DFT results

* orthorhombic PbPdO2 in Imma, No. 74: HSE06+SOC undoped Seebeck coefficient at 600 K in the density-of-states scattering model 716 μV/K, undoped Seebeck coefficient at 900 K in the density-of-states scattering model 495 μV/K
* hexagonal WMo3S8 in P-6m2, No. 187: r2SCAN+SOC (remark: The undoped crystal's own electrons and holes change the coefficient by 10 μV/K or more up to 10¹⁸ per cm³ at 900 K, and the second set's often at heavier doping and lower temperature too. Those values hang on the gap, and on giving electrons and holes the same relaxation time. r2SCAN usually makes a gap too narrow) undoped Seebeck coefficient at 600 K in the density-of-states scattering model 697 μV/K, undoped Seebeck coefficient at 900 K in the density-of-states scattering model 487 μV/K
* rhombohedral Ge2TeSe in R-3m, No. 166: r2SCAN+SOC (remark: The undoped crystal's own electrons and holes change the coefficient by 10 μV/K or more up to 10¹⁸ per cm³ at 600 K and up to 10¹⁹ at 900 K, and the second set's often at heavier doping and lower temperature too. Those values hang on the gap, and on giving electrons and holes the same relaxation time. r2SCAN usually makes a gap too narrow. HSE06 gives these bands a gap of 0.44 eV) undoped Seebeck coefficient at 300 K in the density-of-states scattering model 272 μV/K, undoped Seebeck coefficient at 600 K in the density-of-states scattering model 162 μV/K, undoped Seebeck coefficient at 900 K in the density-of-states scattering model 112 μV/K
* InSb: r2SCAN+SOC (remark: The undoped crystal's own electrons and holes change the coefficient by 10 μV/K or more up to 10¹⁹ per cm³ at 300 K, up to 10¹⁹ at 600 K and up to 10¹⁹ at 900 K, and the second set's often at heavier doping and lower temperature too. Those values, of which some even have their sign reversed, hang on the gap, and on giving electrons and holes the same relaxation time. r2SCAN can close a real gap. HSE06 gives these bands a gap of 0.12 eV) undoped Seebeck coefficient at 300 K in the density-of-states scattering model -37 μV/K, undoped Seebeck coefficient at 600 K in the density-of-states scattering model -26 μV/K, undoped Seebeck coefficient at 900 K in the density-of-states scattering model -25 μV/K
* rhombohedral Li2Si in R-3m, No. 166: r2SCAN+SOC (remark: The undoped crystal's own electrons and holes change the coefficient by 10 μV/K or more up to 10²¹ per cm³ at 300 K, up to 10²¹ at 600 K and up to 10²¹ at 900 K, and the second set's often at heavier doping and lower temperature too. Those values, of which some even have their sign reversed, hang on the overlap, and on giving electrons and holes the same relaxation time. r2SCAN can close a real gap. HSE06 gives these bands no gap) undoped Seebeck coefficient at 300 K in the density-of-states scattering model -1 μV/K, undoped Seebeck coefficient at 600 K in the density-of-states scattering model -1 μV/K, undoped Seebeck coefficient at 900 K in the density-of-states scattering model -1 μV/K
* monoclinic Be2Ge2As3P in C2, No. 5: HSE06+SOC undoped Seebeck coefficient at 600 K in the density-of-states scattering model 194 μV/K, undoped Seebeck coefficient at 900 K in the density-of-states scattering model 93 μV/K
* β-MoGe2 in I4/mmm: HSE06+SOC undoped Seebeck coefficient at 300 K in the density-of-states scattering model 12 μV/K, undoped Seebeck coefficient at 600 K in the density-of-states scattering model 20 μV/K, undoped Seebeck coefficient at 900 K in the density-of-states scattering model 18 μV/K
* ThAl4C4 in I4/m: HSE06+SOC undoped Seebeck coefficient at 300 K in the density-of-states scattering model 14 μV/K, undoped Seebeck coefficient at 600 K in the density-of-states scattering model -140 μV/K, undoped Seebeck coefficient at 900 K in the density-of-states scattering model -174 μV/K
* defect chalcopyrite HgGa2Te4: HSE06+SOC undoped Seebeck coefficient at 600 K in the density-of-states scattering model -393 μV/K, undoped Seebeck coefficient at 900 K in the density-of-states scattering model -372 μV/K
* monoclinic Mg3HfTi2N6 in C2/m, No. 12: r2SCAN+SOC (remark: The undoped crystal's own electrons and holes change the coefficient by 10 μV/K or more up to 10¹⁹ per cm³ at 900 K, and the second set's often at heavier doping and lower temperature too. Those values hang on the gap, and on giving electrons and holes the same relaxation time. r2SCAN usually makes a gap too narrow. HSE06 gives these bands a gap of 1.49 eV) undoped Seebeck coefficient at 600 K in the density-of-states scattering model -97 μV/K, undoped Seebeck coefficient at 900 K in the density-of-states scattering model -140 μV/K
* rhombohedral CdGaPS in R3m, No. 160: r2SCAN+SOC undoped Seebeck coefficient at 900 K in the density-of-states scattering model -916 μV/K
* SbSe2 in C2/m: r2SCAN+SOC (remark: The undoped crystal's own electrons and holes change the coefficient by 10 μV/K or more up to 10¹⁹ per cm³ at 900 K, and the second set's often at heavier doping and lower temperature too. Those values hang on the gap, and on giving electrons and holes the same relaxation time. r2SCAN usually makes a gap too narrow. HSE06 gives these bands a gap of 1.14 eV) undoped Seebeck coefficient at 600 K in the density-of-states scattering model -661 μV/K, undoped Seebeck coefficient at 900 K in the density-of-states scattering model -428 μV/K
* TeSe2 in P-3m1: r2SCAN+SOC (remark: The undoped crystal's own electrons and holes change the coefficient by 10 μV/K or more up to 10¹⁹ per cm³ at 300 K, up to 10²⁰ at 600 K and up to 10²⁰ at 900 K, and the second set's often at heavier doping and lower temperature too. Those values hang on the gap, and on giving electrons and holes the same relaxation time. r2SCAN usually makes a gap too narrow. HSE06 gives these bands a gap of 0.15 eV) undoped Seebeck coefficient at 300 K in the density-of-states scattering model -61 μV/K, undoped Seebeck coefficient at 600 K in the density-of-states scattering model -46 μV/K, undoped Seebeck coefficient at 900 K in the density-of-states scattering model -36 μV/K
* hexagonal LiBaP in P6_3/mmc, No. 194: HSE06+SOC undoped Seebeck coefficient at 900 K in the density-of-states scattering model 105 μV/K
* Bi2O2Te in I4/mmm: HSE06+SOC undoped Seebeck coefficient at 300 K in the density-of-states scattering model -136 μV/K, undoped Seebeck coefficient at 600 K in the density-of-states scattering model -101 μV/K, undoped Seebeck coefficient at 900 K in the density-of-states scattering model -84 μV/K
* trigonal AgNbTeO6 in P-31c, No. 163: r2SCAN+SOC (remark: The undoped crystal's own electrons and holes change the coefficient by 10 μV/K or more up to 10¹⁸ per cm³ at 600 K and up to 10¹⁹ at 900 K, and the second set's often at heavier doping and lower temperature too. Those values, of which some even have their sign reversed, hang on the gap, and on giving electrons and holes the same relaxation time. r2SCAN usually makes a gap too narrow. HSE06 gives these bands a gap of 1.99 eV) undoped Seebeck coefficient at 600 K in the density-of-states scattering model -720 μV/K, undoped Seebeck coefficient at 900 K in the density-of-states scattering model -503 μV/K